Calculated properties

compound; symmetry; method; result
SmBi2O4Cl; #123; r2SCAN; "effective hole mass parallel to the ab plane 0.99 m_0; c-axis hole mass m_h,c 1.6 m_0"
CaCu2GeSe4; #121; r2SCAN; "effective hole mass parallel to the ab plane 1.0 m_0; c-axis hole mass m_h,c 0.65 m_0"
rutile zinc fluoride; #136; r2SCAN; "effective hole mass parallel to the ab plane 2.4 m_0; c-axis hole mass m_h,c 4.2 m_0"
Li3CuB3O7; #2; r2SCAN; "effective mass of holes at 2° to the c-axis 14 m_0; hole effective mass m_h* at 18° from [010] 40 m_0"